{"formula": "bare GaAs(001)-β2(2×4)", "case": "reaction Zn(C2H5)2(g) → ZnC2H5* + C2H5* (dissociative adsorption; ZnC2H5 goes to the As atom and C2H5 to the Ga atom) at a threefold atom at the trench's edge and the dimer atom that it bears (bare Ga and bare As), 2.55 nm² surface cell", "xc": "HSE06-D3(BJ)//r2SCAN+rVV10", "remark": "not checked against measurements", "adsorption energy of the reactant before it reacts (negative values mean binding) [eV]": -1.27, "reaction energy ΔE, separated reactants → product [eV]": -1.81}
{"formula": "fluorinated monoclinic HfO2(-111), with 18.3 F per nm²", "case": "ligand transfer F* + TiCl4 → Cl* + TiFCl3, which hands Cl to a top Hf atom (originally bonded to 5 F and 3 O; already with 2 Cl in place of as many F; already 2.8 Å from its original site), 1.31 nm² cell", "xc": "ωB97M-V//r2SCAN+rVV10", "remark": "not checked against measurements; a ligand has nearly transferred in the adsorbed state; the starting surface has a lower form; the surface is metastable, as it has a lower form", "ΔE_ads before reaction (negative if bound) [eV]": -1.27}
{"formula": "2×2 Al adatom structure of clean AlN(000-1)", "case": "reaction Al(CH3)3(g) → Al(CH3)2* + CH3* (dissociative adsorption; Al(CH3)2 goes to the N rest atom and CH3 to the Al adatom) at an adatom and the nearest rest atom (bare Al and bare N), 1.00 nm² surface cell", "xc": "ωB97M-V//r2SCAN+rVV10", "remark": "not checked against measurements", "adsorption energy of the reactant before it reacts (negative values mean binding) [eV]": -3.67}
{"formula": "fluorinated α-Al2O3(0001) with 10.2 F/nm²", "case": "ligand transfer F* + TiCl4 → Cl* + TiFCl3, which hands Cl to a top Al atom (originally bonded to 2 O and 2 F; already with 2 Cl in place of as many F), 1.37 nm² surface cell", "xc": "RPBE//r2SCAN+rVV10", "remark": "not checked against measurements; the starting surface has a lower form", "ΔE_ads before reaction (negative if bound) [eV]": 0.23}
{"formula": "α-cristobalite SiO2(101) surface with a single-silanol density of 4.9 nm⁻²", "case": "reaction O-SiHMe(OEt)* + O3 → O-SiMe(OEt)(OOOH)* (oxidant's insertion; following O-H* + SiHMe(OEt)2 → O-SiHMe(OEt)* + EtOH; the grafted Si is bonded to one O of the surface), 1.63 nm² surface cell", "xc": "ωB97M-V//r2SCAN+rVV10", "remark": "not checked against measurements", "adsorption energy of the reactant before it reacts (negative values mean binding) [eV]": -0.28, "reaction energy ΔE, separated reactants → product [eV]": -4.11, "best-site reaction energy, separated reactants to product (best of the sites found) [eV]": -4.23}
{"formula": "adsorbate-free zinc-blende ZnS(110) surface", "case": "etch step CCl4(g) → CCl3 (near the surface, with no covalent bond to it) + Cl (on 1 Zn), where the CCl3 is held as a cation (CCl4 breaking its C-Cl bond), 1.22 nm² surface cell", "xc": "HSE06-D3(BJ)//r2SCAN+rVV10", "remark": "not checked against measurements", "ΔE_ads before reaction (negative if bound) [eV]": -0.58, "ΔE_rxn (separated reactants → product) [eV]": 0.61}
{"formula": "Ge(111), with one H on each top Ge atom", "case": "etch step (*Ge)SiH2(OH) + HF(g) → *GeH + SiH2F(OH)(g) (HF breaking the last Si-Ge back bond), 1.25 nm² cell", "xc": "r2SCAN+rVV10", "remark": "not checked against measurements", "ΔE_ads prior to reaction (< 0 when bound) [eV]": -0.43, "ΣE(isolated products) − ΣE(isolated reactants) [eV]": -1.13, "E(adsorbed products) − E(separated reactants) [eV]": -1.30, "E_des of the gaseous product [eV]": 0.17}
{"formula": "bare (110) surface of rutile TiO2", "case": "etch step NF3(g) → 2 F (each on 1 Ti) + NF (on 1 O), with the surface's Ti-O parted (NF3 breaking its N-F bond), 1.15 nm² surface cell", "xc": "RPBE//r2SCAN+rVV10", "remark": "not checked against measurements; sensitive to the slab's thickness", "ΔE_ads before reaction (negative if bound) [eV]": 0.27, "ΔE_rxn (separated reactants → product) [eV]": -3.11}
{"formula": "(0001) surface of β-Si3N4 covered with NH2 (6.0 nm⁻²) and NH (6.0 nm⁻²)", "case": "reaction Ga-N-H* + BCl3 → Ga-N-BCl2* + HCl (next cycle's ligand exchange; following N-H* + GaMe3 → N-GaMe2* + CH4 and then N-GaMe2* + NH3 → N-GaMe(NH2)* + CH4 and then N-GaMe(NH2)* + NH3 → N-Ga(NH2)2* + CH4; the grafted Ga is bonded to one N and one NH2 of the surface), 1.50 nm² supercell", "xc": "rev-vdW-DF2//r2SCAN+rVV10", "remark": "not checked against measurements", "ΔE_ads of the pre-reaction complex (negative when bound) [eV]": -2.10, "final-state energy with the by-product desorbed, referenced to the isolated reactants [eV]": -0.67, "reaction energy from separated reactants to separated products at the most favorable site found [eV]": -0.88, "ΔE_rxn from separated reactants to products still adsorbed on the surface [eV]": -1.26, "ΔE_des (gaseous product) [eV]": 0.59}
{"formula": "clean InAs(110)", "case": "reaction In(CH3)3(g) → In(CH3)2* + CH3* (dissociative adsorption; In(CH3)2 goes to the As atom and CH3 to the In atom) at two bonded surface atoms (bare In and bare As), 1.57 nm² cell", "xc": "r2SCAN+rVV10", "remark": "not checked against measurements", "adsorption energy of the reactant before it reacts (negative values mean binding) [eV]": -1.26, "reaction energy ΔE, separated reactants → product [eV]": -1.51}
{"formula": "Si(100)-(2×1), with one F on each dimer atom", "case": "etch step F2(g) → F (on a further Si) + F (on the site's neighbour Ge and the site's own Si), with the surface's Ge-Si (the named bond) parted (the first reaction of F2 near the Si-Ge back bond of (*Ge)2(*GeF)SiF; Ge in place of three of the site's Si neighbours), 1.18 nm² cell", "xc": "RPBE//r2SCAN+rVV10", "remark": "not checked against measurements", "ΔE_ads prior to reaction (< 0 when bound) [eV]": 0.25, "ΔE (separated reactants → product) [eV]": -4.95}
{"formula": "SnF4(001)", "case": "ligand transfer F* + Hacac → acac* + HF, which hands acac to a top Sn atom (originally bonded to 6 F), 1.65 nm² cell", "xc": "RPBE//r2SCAN+rVV10", "remark": "not checked against measurements", "ΔE_ads before reaction (negative if bound) [eV]": -0.72, "energy change of reaction, separated reactants to products after desorption [eV]": 0.18}
{"formula": "fluorinated bixbyite In2O3(111), with 3.4 F per nm²", "case": "ligand transfer F* + Al(CH3)3 → CH3* + AlF(CH3)2, which hands CH3 to a top In atom (originally bonded to 3 O and 3 F; already with 1 CH3 in place of as many F), 1.78 nm² cell", "xc": "RPBE//r2SCAN+rVV10", "remark": "not checked against measurements; the reagent may bind far more strongly at the surface's O", "ΔE_ads before reaction (negative if bound) [eV]": -0.31}
{"formula": "CaF2(111)", "case": "ligand transfer F* + SiHCl(CH3)2 → Cl* + SiHF(CH3)2, which hands Cl to a top Ca atom (originally bonded to 7 F), 1.52 nm² surface cell", "xc": "HSE06-D3(BJ)//r2SCAN+rVV10", "remark": "not checked against measurements", "ΔE_ads before reaction (negative if bound) [eV]": -0.53, "energy change of reaction, separated reactants to products after desorption [eV]": -0.63, "reaction energy to the adsorbed products, referenced to the separated reactants, excluding desorption [eV]": -1.13, "E_des(product) [eV]": 0.50}
{"formula": "bare (100) facet of TiC", "case": "etch step CH3F(g) → CH3 (on 1 Ti) + F (on 1 Ti) (CH3F breaking its C-F bond), 1.21 nm² surface cell", "xc": "rev-vdW-DF2//r2SCAN+rVV10", "remark": "not checked against measurements", "ΔE_ads before reaction (negative if bound) [eV]": -0.37, "ΔE_rxn (separated reactants → product) [eV]": 0.45, "ΔE_rxn for the same dissociation from isolated reactants to the lowest-energy product located (not necessarily the bonding shown in the equation) [eV]": -1.59}
{"formula": "hydroxylated wurtzite ZnO(10-10), with 3.0 terminal OH, 3.0 bridging OH and 3.0 H2O per nm²", "case": "reaction O-H* + SiH3(NiPr2) → O-SiH3* + HNiPr2 (first ligand exchange), 1.34 nm² cell", "xc": "RPBE//r2SCAN+rVV10", "remark": "not checked against measurements", "adsorption energy of the reactant before it reacts (negative values mean binding) [eV]": 0.38, "energy change on going from the separated reactants to the separated products [eV]": 0.22, "reaction energy at the most stable site found, from separated reactants to separated products [eV]": -0.64, "reaction energy to the adsorbed product state, referenced to the separated reactants, before desorption [eV]": 0.40, "energy required to desorb the gaseous product [eV]": -0.19}
{"formula": "Si0.5Ge0.5(100)-(2×1):H (one H per dimer atom)", "case": "etch step (*Ge)(*Si)(*SiH)GeH + HCl(g) → (*Si)(*SiH)GeHCl + *GeH (HCl breaking the Ge-Ge back bond), Ge bound before reaction to one H (1.54 Å), two Si (2.40 and 2.46 Å) and another Ge (2.44 Å), of which the 2.44 Å bond breaks, 1.22 nm² in-plane cell", "xc": "r2SCAN+rVV10", "remark": "not checked against measurements; one random arrangement of the alloy", "ΔE_ads prior to reaction (< 0 when bound) [eV]": -0.20, "ΔE (separated reactants → product) [eV]": 0.25}
{"formula": "otherwise clean InP(111)A-2×2", "case": "reaction H2(g) + Cl* → H* + HCl(g) (exchange with a surface group; the molecule's H atom bonds to the surface group's Cl atom, and the rest of the molecule stays on the surface) at a surface In atom, a neighbouring P bears H, 1.80 nm² cell", "xc": "r2SCAN+rVV10", "remark": "not checked against measurements; that state lies past the path's highest saddle", "adsorption energy of the reactant before it reacts (negative values mean binding) [eV]": -0.10}
{"formula": "clean monoclinic ZrO2(-111)", "case": "reaction Zr(NMe2)4 → Zr(NMe2)3* + NMe2* (dissociative adsorption), 1.33 nm² supercell", "xc": "RPBE//r2SCAN+rVV10", "remark": "not checked against measurements", "ΔE_ads of the pre-reaction complex (negative when bound) [eV]": 0.01, "E_product − E_separated reactants at the lowest-energy site found [eV]": -0.45}
{"formula": "otherwise H-covered Si0.75Ge0.25(001)-2×1", "case": "reaction Ge2H6(g) → GeH3* + GeH3* (dissociative adsorption) at the two atoms of one dimer (bare Si and bare Si), 2.41 nm² cell", "xc": "HSE06-D3(BJ)//r2SCAN+rVV10", "remark": "not checked against measurements; one random arrangement of the alloy", "adsorption energy of the reactant before it reacts (negative values mean binding) [eV]": -0.71, "best-site reaction energy, separated reactants to product (best of the sites found) [eV]": -2.87}
{"formula": "clean GaAs(110)", "case": "reaction PH3(g) → PH2* + H* (dissociative adsorption; PH2 goes to the Ga atom and H to the P atom) at two bonded surface atoms (bare Ga and bare P), 1.35 nm² cell", "xc": "ωB97M-V//r2SCAN+rVV10", "remark": "not checked against measurements", "adsorption energy of the reactant before it reacts (negative values mean binding) [eV]": -0.80, "reaction energy ΔE, separated reactants → product [eV]": -0.88}
{"formula": "hydroxylated (010) surface of β-Ga2O3 with terminal and bridging OH densities of 5.8 and 5.8 nm⁻², respectively", "case": "reaction O-SnBr3* + H2O → O-SnBr2(OH)* + HBr (co-reactant's ligand exchange; following O-H* + SnBr4 → O-SnBr3* + HBr; the grafted Sn is bonded to one O and two OH of the surface), 1.37 nm² surface cell", "xc": "r2SCAN+rVV10", "remark": "not checked against measurements", "adsorption energy of the reactant before it reacts (negative values mean binding) [eV]": -1.01, "energy change on going from the separated reactants to the separated products [eV]": 0.71, "reaction energy at the most stable site found, from separated reactants to separated products [eV]": 0.43}
{"formula": "adsorbate-free θ-phase TaN(0001) ending in Ta", "case": "etch step CF4(g) → CF3 (on 3 Ta) + F (on 3 Ta) (CF4 breaking its C-F bond), 0.89 nm² surface cell", "xc": "rev-vdW-DF2//r2SCAN+rVV10", "remark": "not checked against measurements; its electronic state is in doubt; the surface is metastable, as it has a lower form", "ΔE_ads before reaction (negative if bound) [eV]": -0.12, "ΔE_rxn (separated reactants → product) [eV]": -2.86}
{"formula": "GaN(0001), with three F for every four top Ga atoms", "case": "ligand transfer F* + AlCl(CH3)2 → CH3* + AlFCl(CH3), which hands CH3 to a top Ga atom (originally bonded to 3 N and 3 F), 1.40 nm² cell", "xc": "HSE06-D3(BJ)//r2SCAN+rVV10", "remark": "not checked against measurements; other bonds change too; the polar slab has an unscreened field", "ΔE_ads before reaction (negative if bound) [eV]": -3.48, "energy change of reaction, separated reactants to products after desorption [eV]": -0.93, "E_des(product) [eV]": 3.72}
{"formula": "HfF4(100)", "case": "ligand transfer F* + Si(CH3)3(NMe2) → NMe2* + SiF(CH3)3, which hands NMe2 to a top Hf atom (originally bonded to 6 F), 1.52 nm² surface cell", "xc": "ωB97M-V//r2SCAN+rVV10", "remark": "not checked against measurements", "ΔE_ads before reaction (negative if bound) [eV]": -1.89, "energy change of reaction, separated reactants to products after desorption [eV]": -0.33, "reaction energy to the adsorbed products, referenced to the separated reactants, excluding desorption [eV]": -1.20, "E_des(product) [eV]": 0.87}
{"formula": "bare hexagonal La2O3(0001)", "case": "etch step SOCl2(g) → Cl (on 2 La) + SOCl (on 1 La and 1 O), with the surface's La-O formed (SOCl2 breaking its S-Cl bond), 1.20 nm² cell", "xc": "rev-vdW-DF2//r2SCAN+rVV10", "remark": "not checked against measurements; the adsorbed state is a chemically bound adduct; the path starts from an adduct", "ΔE_ads prior to reaction (< 0 when bound) [eV]": -0.85}
{"formula": "hydroxylated bixbyite Y2O3(111) (3.1 bridging OH nm⁻²)", "case": "reaction O-H* + ZnEt2 → O-ZnEt* + C2H6 (first ligand exchange), 1.94 nm² surface cell", "xc": "RPBE//r2SCAN+rVV10", "remark": "not checked against measurements", "adsorption energy of the reactant before it reacts (negative values mean binding) [eV]": 0.26, "energy change on going from the separated reactants to the separated products [eV]": -0.62, "reaction energy to the adsorbed product state, referenced to the separated reactants, before desorption [eV]": -0.39, "energy required to desorb the gaseous product [eV]": -0.24}
{"formula": "monolayer MoS2 with a top-layer S vacancy fraction of 1/16", "case": "etch step CH3F(g) → CH3 (near the surface, with no covalent bond to it) + F (on 2 Mo) (CH3F breaking its C-F bond), 1.40 nm² surface cell", "xc": "HSE06-D3(BJ)//r2SCAN+rVV10", "remark": "not checked against measurements", "ΔE_ads prior to reaction (< 0 when bound) [eV]": -0.24, "ΔE (separated reactants → product) [eV]": 0.38}
{"formula": "otherwise H-covered 4H-SiC(000-1)", "case": "reaction H2O(g) → OH* + H* (dissociative adsorption) at two neighbouring top atoms (bare C and bare C), 0.98 nm² cell", "xc": "rev-vdW-DF2//r2SCAN+rVV10", "remark": "not checked against measurements", "adsorption energy of the reactant before it reacts (negative values mean binding) [eV]": -0.32, "reaction energy ΔE, separated reactants → product [eV]": -2.88}